Calculated properties

With HSE06, we obtain for tetragonal zirconium cobalt tin telluride (Zr₂Co₂SnTe) [P-4m2] a calculated least direct gap of 1.40 eV.

Calculations on tetragonal scandium hafnium nitride (Sc₄HfN₅) [I4/m] with PBEsol yield a calculated band gap of 0.0 eV.

Calculations on trigonal SrGe₃Si₄ [P-3m1] with r2SCAN yield a net moment of 0.0 μB/atom.

Calculations on orthorhombic Bi₂WO₆ (bismuth tungsten oxide) [Pbcn] with r2SCAN yield an electron mass in the lightest direction of 1.55 mₑ, an electron mass in the heaviest direction of 12.81 mₑ, an electrons' distance to the next band at their edge of 0.02 eV, an electrons' least distance to the next band, among the states near their edge of 0.00 eV, a distance from the electrons' edge to the other spin's of 0.00 eV and a hole mass in the lightest direction of 3.02 mₑ.

With r2SCAN, we obtain for orthorhombic Ta₂YO₅N [Pna2₁] an energy of formation of -3.1 eV/atom.

Calculations on rock salt indium(II) telluride with r2SCAN, intrinsic part, bands filled at 300 K yield a spin Hall conductivity in r2SCAN with the spin along its own flow of 0 ħ/e S/cm and a spin Hall conductivity in r2SCAN of 53 ħ/e S/cm.

With strained cells' levels (r2SCAN, without spin-orbit coupling), we obtain for Cu2ZnGeTe4 [Pc] (temperature: 600, bands: hse06, carriers: holes, doping: 19) a holes' deformation potential of 2.7 eV.

With r2SCAN, we obtain for tetragonal intermetallic La₃Y₅Pd₄ [P4/mmm] a largest atomic moment of 0.23 μB, a magnetisation of 0.00 T, a size of the spin polarisation at Fermi level of 0.00 % and a lead of parallel spins over the best other order of -32 meV per magnetic atom.

Calculations on IrGe [Pnma] with r2SCAN yield a density of 14.05 g/cm³, an energy above competing phases of -16 meV/atom, a cohesive energy of 5.82 eV/atom and a states at Fermi level of 0.52 per eV per atom.

With HSE06, we obtain for tetragonal gallium aluminum phosphide (Ga₃AlP₄) [I-42m] a net moment of 0.0 μB/atom.

Calculations on orthorhombic Sn₃SeS₂ [Pnma] (temperature: 900, bands: hse06, carriers: electrons, doping: 19) with AMSET without the carriers' screening of phonons (r2SCAN's bands fitted to HSE06's, with spin-orbit coupling) yield a Seebeck coefficient with 10¹⁹ electrons per cm³ at 900 K by AMSET of -354 μV/K, a peak power factor with electrons at 900 K by AMSET of 24.9 μW/(cm K²), a peak power factor with electrons at 900 K by AMSET along the best axis of 51.3 μW/(cm K²), a ratio of the best axis's peak power factor with electrons at 900 K by AMSET to the worst axis's at that doping of 4.2 and a peak figure of merit with electrons at 900 K for an assumed lattice of 0.90.

With r2SCAN, we obtain for the (101) surface plane of orthorhombic copper magnesium telluride (Cu₂MgTe₂) [Fdd2] a surface energy of 0.2 J/m2.

Calculations on cubic magnesium copper tin germanide (Mg₄Cu₄Sn₃Ge) [P-43m] with r2SCAN, from the optical spectrum yield a plasma energy of the free electrons of 6.57 eV.

Calculations on monoclinic V₂GaLaSr₂O₉(10-1) [C2] with r2SCAN yield a work function of 3.3 eV.

Calculations on rhombohedral ScMoB₂O₆ [R-3] with HSE06 yield a net moment of 0.0 μB/atom.

Calculations on orthorhombic W₃O₁₃P₂ [Amm2] with r2SCAN+rVV10 yield a highest plasma frequency of 4.62 eV and a ratio of the highest to the middle plasma frequency of 9.8.

With r2SCAN, we obtain for Sc3Si2Se [Pmmn] (spin-orbit: if heavy) a phonon-limited resistivity at 300 K along the best direction of 17.38 μΩ cm, a ratio of the highest to the lowest resistivity by direction of 6.72, a phonon-limited resistivity at 77 K by Ziman's formula in r2SCAN, with any correction for spin-orbit coupling of 3.56 μΩ cm, a rise of the phonon-limited resistivity with temperature at 300 K in r2SCAN, with any correction for spin-orbit coupling of 0.393 % per K, a Drude lifetime of the electrons at 300 K in r2SCAN, with any correction for spin-orbit coupling of 15.3 fs and a plasma energy in r2SCAN, with any correction for spin-orbit coupling of 3.05 eV.

With r2SCAN+rVV10, we obtain for rhombohedral indium selenide (In₃Se₂) [R-3m] a bulk modulus of 41 GPa.

With Boltzmann equation in the hybrid HSE06, we obtain for monoclinic Ni(BrO₃)₂ (nickel(II) bromate) [P2₁] (temperature: 300) (remark: without scattering by spins) a mean lattice thermal conductivity in HSE06 at 300 K of 1.03 W/(m K), a lattice thermal conductivity in its worst direction at 300 K by the Boltzmann equation in HSE06 of 0.57 W/(m K) and a ratio of the best direction's lattice thermal conductivity to the worst's at 300 K by the Boltzmann equation in HSE06 of 2.47.

With PBEsol, quasi-harmonic to first order, we obtain for rhombohedral intermetallic CoNi₄Be₈ [R-3m] a mean linear thermal expansion at 300 K by PBEsol of 10.6 10⁻⁶/K, a mean linear thermal expansion from 300 to 1000 K by PBEsol of 13.0 10⁻⁶/K, a mean Grüneisen parameter at 300 K by PBEsol of 1.47 and a thermal pressure coefficient at 300 K by PBEsol of 5.47 MPa/K.

Calculations on TaFeB [P-62m] with r2SCAN yield a largest atomic moment of 1.64 μB, a magnetisation of 0.12 T, a size of the spin polarisation at Fermi level of 28 % and a lead of parallel spins over the best other order of -107 meV per magnetic atom.

With r2SCAN, we obtain for orthorhombic rubidium copper niobium telluride (Rb₂CuNbTe₄) [Pca2₁] a volume of 39 Å³/atom.

Calculations on Sr5Rh2Pd2Ge4H5F [I-4m2] with r2SCAN yield an energy of formation of -1.0 eV/atom.

Calculations on hexagonal La₄PbSi₃O₁₃ [P6₃] (temperature: 300) with Boltzmann equation in PET-MAD, on a structure that the potential relaxed and DFT didn't yield a mean lattice thermal conductivity at 300 K by the Boltzmann equation in a learned potential of 0.84 W/(m K), a lattice thermal conductivity in its best direction at 300 K by the Boltzmann equation in a learned potential of 1.15 W/(m K), a lattice thermal conductivity in its worst direction at 300 K by the Boltzmann equation in a learned potential of 0.69 W/(m K), a ratio of the best direction's lattice thermal conductivity to the worst's at 300 K by the Boltzmann equation in a learned potential of 1.68, a mean lattice thermal conductivity with one isotope of each element at 300 K by the Boltzmann equation in a learned potential of 0.84 W/(m K) and a mean width of the phonons, as a share of their frequency, at 300 K by the Boltzmann equation in a learned potential of 6.89 %.